Computed values

crystal; symmetry; system; functional; remark; result
reactant complex of the gas-phase abstraction Rh(EtCp)(chd) + Br → Rh(cyclo[CH2CHCHCHCHCH])(EtCp) + HBr; -; "doublet; chd: 1,3-cyclohexadiene"; PBE0-D3(BJ)//ωB97X-D3(BJ); not checked against measurements; enthalpy relative to the separated reactants at 298 K -137.0 kJ mol⁻¹
La₂O₃(0001) (hexagonal phase, clean surface); -; Cl atom (bonded to 3 La of the surface) of reacted SiCl4 (split into Cl3Si (on La and O) and Cl (on La)), θ = 0.83 nm⁻²; HSE06 ΔSCF on r²SCAN+rVV10 geometries; "its lab check passed, but had no case like this; other products may be lower; a little less sure, as it converged slowly"; EB(Cl 2p3/2) (adsorbate-free surface E_vac = 0, calibrated to one experimental line) 202.32 eV
vapor-phase ligand metathesis of Ta(CH₃)₃Cl₂ with AlCl₃ giving Ta(CH₃)₂Cl₃ and Al(CH₃)Cl₂; -; -; CCSD(T)//ωB97X-D3(BJ); not checked against measurements; ΔH_rxn at 298 K -13.8 kJ mol⁻¹
zinc-blende SiGe; -; pair made of antimony substituting for silicon and a silicon vacancy defect, ordered alloy, total magnetic moment 0 μB for q = +1 and 1 μB for q = 0; HISS; "the same atoms are lower as another defect; the spin is unsure"; "mass-weighted atomic displacement between the relaxed +1 and 0 charge states 2.61 amu^½ Å; max. atomic displacement, +1/0 0.13 Å"
amorphous Si₂N₂O terminated with 1.7 NH₂, 3.4 OH and 3.4 NH per nm²; -; O atom (bonded to C, and to Si of the surface) of intact adsorbed hexafluoroacetylacetone (enol), θ = 0.85 nm⁻²; PBEsol ΔSCF on r²SCAN+rVV10 geometries; "its lab check passed, but had no case like this; one small patch, and a learned potential made the glass; the surface is metastable, as it has a lower form; at best metastable, as a reacted form is lower"; "EB(O 1s) (adsorbate-free surface E_vac = 0, calibrated to one experimental line) 537.25 eV; O 1s core-level shift with respect to the substrate line 0.91 eV"
zirconium(III) nitride; No. 225; He at a vacancy trap on the N sublattice; r2SCAN; not checked against measurements; "log10 of the vacancy-to-host-atom ratio at which half of the helium is trapped at 100 °C -12.3; log10 of the vacancy-to-host-atom ratio at which half of the helium is trapped at 400 °C -7.4; log10 of the vacancy-to-host-atom ratio at which half of the helium is trapped at 800 °C -5.1"
Ru(0001) with no preadsorbed species; -; band of the symmetric C-H stretch of CH3 bonded to C (2 modes per cell) at the reacting site after the step ZnEt* → Zn* + Et* (earlier: ZnEt2 dissociates at its bond to Et), simulation cell of 1.0 nm²; rev-vdW-DF2; the product may have lower forms; average interatomic distance in the bonds that stretch 1.105 Å
near-interfacial V_O defect with one H atom added, a-Al₂O₃ on a-SiO₂; -; 0.5 angstroms inside the SiO₂ (amorphous) from interface 1; HISS; "one site in one model; includes a wider rearrangement of the stack; an unsure charge correction; the same calculation in HSE06 missed its lab check"; E(+1/-1) − EV, with EV of amorphous Al₂O₃ 4.95 eV
wurtzite gallium mononitride; No. 186; pair made of manganese substituting for gallium and tin substituting for gallium, charge 0, spin 5/2, about C1 symmetry, nucleus: Ga with 4 N at 1.90 to 1.98 Å, 3.23 Å from the atom with the most spin, the higher in isotropic coupling's size of 2 such; PBEsol on HSE06 geometries; -; "⁶⁹Ga quadrupolar coupling constant CQ 15.7 MHz; atomic spin population (Voronoi partitioning) 0.015 electrons"
the third transition state in the aqueous cleavage of the Zr-O bond of Zr(OH)F2-OZr(OH)3 (a cluster model of ZrO2) by HF; -; "3 further explicit waters, etchant at 1 mol/L, a path on which the metal first binds the new group; at this point: Zr-O breaks"; ωB97M-V/SMD//B3LYP-D4; -; "Zr–O(leaving group) Wiberg bond index 0.05; IAO atomic charge at the Zr centre 1.88 e; charge of the departing O atom in the intrinsic atomic orbital basis -0.83 e"
amorphous ternary oxide containing indium and gallium in a mole ratio of 3 to 1; -; "In atom (bonded to 6 O; 3.94 Å from the defect) at an O vacancy holding one H (charge +1; as H on metal; the missing O was bonded to 2 In and 2 Ga; nearest metals Ga at 1.9 Å, In at 2.3 Å, Ga at 2.4 Å, In at 2.5 Å and Ga at 3.4 Å)"; r2SCAN; "not checked against measurements; a learned potential made the glass; the structure isn't a minimum in HSE06; includes a lasting rearrangement of the glass; without the cell's charged background, about 0.2 eV higher per unit of positive charge; with the core hole its sign may differ"; "initial-state indium 1s core-electron binding energy minus its mean value in the film without defects 0.17 eV; initial-state ΔBE(In 1s) vs. the same atom without the defect 0.11 eV"
reaction of the F⁻ anion with SiH₂(GeH₃)–GeH₃ (model compound for SiGe) that cleaves the Si–Ge linkage in water; -; no added explicit waters, c(etchant) = 1 mol dm⁻³, via an associative pathway; DLPNO-CCSD(T)/CBS//B3LYP-D4 plus ωB97M-V/SMD solvation; "this method missed its lab check; the change with temperature is unreliable; rough, as its top isn't a saddle; with so few waters the barrier may be far off; ωB97M-V's barriers for Ge and SiGe are far above those from measured etch rates"; log10 of the pseudo-first-order Eyring rate constant per bond in s⁻¹ at 80 °C and 1 mol/L etchant 8.7
bilayer of BiTeCl (Te-Bi-Cl from the bottom) in AbC AbC stacking; -; stacking written from the bottom layer up, anion sites capitalized; optB86b-vdW; not checked against measurements; "valence band edge Ev relative to the vacuum above the top surface -6.990 eV; conduction band minimum relative to the top vacuum level -6.053 eV"
cubic yttrium sesquioxide; -; pair made of calcium substituting for yttrium and an oxygen vacancy defect, q = -1, Y site (6 × O, 2.28 Å); r2SCAN; such values missed their lab check, which had only other elements; "initial-state Y 3d ΔBE referenced to the defect-free host (1 atom, distance to defect center 2.8 Å, algebraic minimum over 2 nonequivalent sites at that distance) -0.37 eV; Y 3d BE shift vs. defect-free bulk in the initial-state approximation (single atom 2.8 Å from the defect centre, higher-valued of 2 environments at this distance) -0.30 eV; initial-state Y 3d core-level binding energy shift relative to the pristine crystal for an atom 3.1 Å from the defect center -0.16 eV; initial-state Y 3d core-level binding energy shift relative to the pristine crystal for an atom 3.6 Å from the defect center -0.33 eV; initial-state Y 3d core-level shift (CLS) in binding energy vs. pristine bulk, mean over 2 atoms 4.4 Å from the defect centre -0.36 eV"
3C-SiC (F-43m) with Se on 1.56% of the C sites (7.6×10²⁰ cm⁻³); -; periodic array of neutral dopants, at the undoped r2SCAN lattice, no spin-orbit coupling; HSE06 on r²SCAN geometries; not checked against measurements; "v_doped/v_undoped (band velocity at the Fermi surface, supercell folding corrected) 1.03; Bloch spectral weight of the unfolded band at the Fermi level EF 77 %; contribution of selenium orbitals to the band on the Fermi surface (FS) 2.9 %; fraction of the band on the replaced host atom prior to doping, at the Fermi surface 0.4 %"
the transition state for diffusion of N into the Al-terminated NiAl(100) surface; -; 1.5 N atoms/nm², between its most stable site on the surface and that up to 2.15 Å deep; rev-vdW-DF2; -; "N height above the topmost atoms of the clean surface -1.07 Å; distance between N and the closest Ni atom 1.89 Å; distance between N and the closest Al atom 1.91 Å; atoms-in-molecules (AIM) charge of nitrogen -2.10 e"